Task: estimate the HSE06+D3 result for BTe [P-3m1].
Answer: theoretical band gap 1.9 eV